Simulation summary

We ran r²SCAN+rVV10 with PBEsol's Born charges and ε∞ on La-doped rutile TiO2 with 2 La replacing Ti and 1 O vacancy per 16 formula units (lowest-energy configuration found, relaxed to zero stress, space group P1, ideal rutile axes with a ≤ b, single domain at 0 K and constant strain) (remark: this method missed its lab check; the rutile cell is partly reconstructed; the rutile cell can't hold a distortion that may lower it; undoped rutile TiO2 comes out much too soft) and found that its dielectric constant along c between fields of ±1 MV/cm is 76.0, its induced dipole moment per unit volume at 1 MV/cm along +c or −c, whichever is dielectrically stiffer is 6.58 μC cm⁻², its stored energy density at 1 MV/cm along c (stiffer field polarity) is 3.35 J/cm³, its polarization change ΔP from 0 to 1 MV/cm along the softer of the ±c directions is 6.70 μC cm⁻² and its ESD at 1 MV/cm (along c, softer polarity) is 3.42 J/cm³. When Hf-substituted rutile TiO2 (1 Hf_Ti per 8-f.u. cell) (epitaxial (110) film fully strained on a RuO2 substrate, monoclinic Cm, parent rutile axes a ≤ b, monodomain, 0 K, strain held fixed) is calculated with r²SCAN+rVV10 with PBEsol's Born charges and ε∞ (remark: this method missed its lab check; functionals disagree on how polar it is; for one orientation of the dopants; seems to include a switch that may be irreversible; the cell is polar, so this may be a frozen ferroelectric's response; its symmetry isn't settled; undoped rutile TiO2 comes out much too soft), the effective out-of-plane k value over ±1 MV/cm is 312, the out-of-plane induced polarization at 1 MV/cm (stiffer sense) is 23.50 μC cm⁻² and the stored energy density U (E = 1 MV/cm, out of plane, stiffer polarity) is 7.70 J/cm³. When Ba3Hf2O7 (Ruddlesden-Popper) (stress-free, space group I4/mmm, the ideal Ruddlesden-Popper cell's axes a ≤ b, single domain at 0 K and fixed strain) is calculated with r²SCAN+rVV10 with PBEsol's Born charges and ε∞ (remark: not checked against measurements), the b-axis large-signal dielectric constant κ for a ±1 MV/cm field swing is 31.6, the electric-field-induced polarisation in the b direction under 1 MV/cm is 2.71 μC cm⁻² and the energy stored per unit volume in a 1 MV/cm field parallel to b is 1.34 J/cm³. When rutile TiO2 with 1 Si for Ti in 16 formula units (stress-free, space group Fmm2, the ideal rutile cell's axes a ≤ b, single domain at 0 K and fixed strain) is calculated with PBEsol (remark: the same calculation in r2SCAN+rVV10 missed its lab check; functionals disagree on whether it's polar; seems to include a switch that may be irreversible; the cell is polar, so this may be a frozen ferroelectric's response; undoped rutile TiO2 comes out much too soft), the dielectric constant along c between fields of ±1 MV/cm is 270, the induced dipole moment per unit volume at 1 MV/cm along +c or −c, whichever is dielectrically stiffer is 19.15 μC cm⁻², the stored energy density at 1 MV/cm along c (stiffer field polarity) is 7.99 J/cm³, the polarization change ΔP from 0 to 1 MV/cm along the softer of the ±c directions is 28.56 μC cm⁻² and the ESD at 1 MV/cm (along c, softer polarity) is 8.04 J/cm³. When perovskite-phase SrTiO3 with 2 aluminum substituted for titanium and 1 oxygen vacancy for every 8 formula units (lowest arrangement found, stress-free, space group Amm2, pseudocubic axes a ≤ b ≤ c, single domain at 0 K and fixed strain) is calculated with PBEsol (remark: the same calculation in r2SCAN+rVV10 missed its lab check; the cell is polar, so this may be a frozen ferroelectric's response; omits the quantum motion that keeps real SrTiO3 non-polar), the dielectric constant along c between fields of ±1 MV/cm is 179, the induced polarization along c at 1 MV/cm is 15.80 μC cm⁻² and the energy storage density at 1 MV/cm along c is 4.50 J/cm³. We ran LDA on a rutile-type TiO2–ZrO2 superlattice with (100) interfaces (1 and 3 cation planes in turn, stress-free, space group P2, the ideal rutile cell's axes, single domain at 0 K and fixed strain) (remark: the same calculation in r2SCAN+rVV10 missed its lab check; the cell is polar, so this may be a frozen ferroelectric's response; undoped rutile TiO2 comes out much too soft) and found that its εr (E ⊥ layers, between ±1 MV/cm) is 36.7, its induced polarization perpendicular to the layers at E = 1 MV/cm is 3.16 μC cm⁻² and its energy storage density (ESD) for a cross-plane field of 1 MV/cm is 1.58 J/cm³. We ran PBEsol on a rutile cell of 8 TiO2 formula units with 1 Ti replaced with La and 1 H inserted interstitially (lowest-energy configuration found, relaxed to zero stress, space group P1, ideal rutile axes with a ≤ b, single domain at 0 K and constant strain) (remark: the same calculation in r2SCAN+rVV10 missed its lab check; the rutile cell is partly reconstructed; undoped rutile TiO2 comes out much too soft) and found that its dielectric constant along c between fields of ±1 MV/cm is 52.6, its induced dipole moment per unit volume at 1 MV/cm along +c or −c, whichever is dielectrically stiffer is 4.38 μC cm⁻², its stored energy density at 1 MV/cm along c (stiffer field polarity) is 2.16 J/cm³, its polarization change ΔP from 0 to 1 MV/cm along the softer of the ±c directions is 4.75 μC cm⁻² and its ESD at 1 MV/cm (along c, softer polarity) is 2.41 J/cm³. We ran PBEsol on Sr3Ti2O7 (Ruddlesden-Popper) (stress-free, space group I4/mmm, the ideal Ruddlesden-Popper cell's axes a ≤ b, single domain at 0 K and fixed strain) (remark: the same calculation in r2SCAN+rVV10 missed its lab check) and found that its b-axis large-signal dielectric constant κ for a ±1 MV/cm field swing is 136, its electric-field-induced polarisation in the b direction under 1 MV/cm is 11.94 μC cm⁻² and its energy stored per unit volume in a 1 MV/cm field parallel to b is 5.09 J/cm³. We ran PBEsol on anatase TiO2 co-doped with 4 In and 4 Ta on Ti sites per 8 formula units (lowest-energy config. found, stress = 0, SG P2/c, ideal anatase axes, a ≤ b, single domain, const. strain, T = 0 K) (remark: the same calculation in r2SCAN+rVV10 missed its lab check) and found that its b-axis large-signal dielectric constant κ for a ±1 MV/cm field swing is 12.7, its electric-field-induced polarisation in the b direction under 1 MV/cm is 1.03 μC cm⁻² and its energy stored per unit volume in a 1 MV/cm field parallel to b is 0.52 J/cm³. When perovskite SrTiO3 with 1 Ti replaced by Zr in a supercell of 4 formula units ((110) film, +2% biaxial strain, space group P1, pseudocubic axes with a ≤ b, single domain, T = 0 K, constant strain) is calculated with LDA (remark: the same calculation in r2SCAN+rVV10 missed its lab check; for one orientation of the dopants; seems to include a switch that may be irreversible; the cell is polar, so this may be a frozen ferroelectric's response; omits the quantum motion that keeps real SrTiO3 non-polar), the effective out-of-plane k value over ±1 MV/cm is 183, the out-of-plane induced polarization at 1 MV/cm (stiffer sense) is 15.90 μC cm⁻² and the stored energy density U (E = 1 MV/cm, out of plane, stiffer polarity) is 4.86 J/cm³. We ran r²SCAN+rVV10 with PBEsol's Born charges and ε∞ on rutile TiO2 with 1 Ce for Ti in 8 formula units (stress-free, space group Cm, the ideal rutile cell's axes a ≤ b, single domain at 0 K and fixed strain) (remark: this method missed its lab check; functionals disagree on how polar it is; the cell is polar, so this may be a frozen ferroelectric's response; its symmetry isn't settled; undoped rutile TiO2 comes out much too soft) and found that its dielectric constant along c between fields of ±1 MV/cm is 170, its induced dipole moment per unit volume at 1 MV/cm along +c or −c, whichever is dielectrically stiffer is 13.11 μC cm⁻², its stored energy density at 1 MV/cm along c (stiffer field polarity) is 6.00 J/cm³, its polarization change ΔP from 0 to 1 MV/cm along the softer of the ±c directions is 16.83 μC cm⁻² and its ESD at 1 MV/cm (along c, softer polarity) is 8.15 J/cm³. When Mg-doped rutile TiO2 with 1 Mg replacing Ti and 1 O vacancy per 8 formula units (single-domain epitaxial (110) film at 0 K, biaxial strain of -2%, fixed cell, most stable of the arrangements tested, Cm phase, ideal rutile frame with a ≤ b) is calculated with PBEsol (remark: the same calculation in r2SCAN+rVV10 missed its lab check; for one orientation of the dopants; the cell is polar, so this may be a frozen ferroelectric's response; undoped rutile TiO2 comes out much too soft), the effective out-of-plane k value over ±1 MV/cm is 73.2, the out-of-plane induced polarization at 1 MV/cm (stiffer sense) is 6.16 μC cm⁻² and the stored energy density U (E = 1 MV/cm, out of plane, stiffer polarity) is 2.97 J/cm³.